| Crystal | Symmetry | Functional | E_form [eV per atom] |
|---|---|---|---|
| WSnTe4 | #156 | rev-vdW-DF2 | 0.1 |
| Si2C3 | #166 | rVV10 | 0.5 |
| V6SbN2 | #149 | PET-OMAD-S (machine-learned potential) | -0.4 |
| WMoO6 | #12 | SCAN | -2.1 |